Simulation summary

bare RuAl(110), Cl atom (bonded to Si; one of 2 alike) of intact adsorbed Si2Cl6, coverage 1.00 per nm² by r2SCAN ΔSCF on r2SCAN+rVV10 geometries (remark: its lab check passed, but had no case like this; at best metastable, as a reacted form is lower; a charge-transfer final state, so the main line may lie higher) -> Cl 2p3/2 core-electron binding energy (CEBE) from EF on a scale anchored to one measured line 200.59 eV
scission of surface-bound CCN into surface-bound CN and a carbon adatom on the Al/Ir termination of IrAl(110) by harmonic transition-state theory on r2SCAN+rVV10//rev-vdW-DF2 (remark: the same calculation in rev-vdW-DF2 missed its lab check on barriers; the surface itself rearranges) -> log10 kf(200 °C) in s⁻¹ -1.3, log10 kf(300 °C) in s⁻¹ 1.2, log10 kf(400 °C) in s⁻¹ 2.9, log10 of the reverse reaction rate per site in s⁻¹ at unit coverages and 300 °C -0.2
the gas-phase ion-pair formation e⁻ + ZnMe2(OMe2) → ZnMe(OMe2)⁺ + CH3⁻ + e⁻ by r2SCAN-D4//ωB97X-D3(BJ) (remark: not checked against measurements) -> thermochemical onset at 0 K 8.37 eV
ZrO2 [P42/nmc], Zn on Zr's site by DD-RSH-CAM -> FWHM at 300 K of the luminescence from electron capture by a centre of charge +1 0.82 eV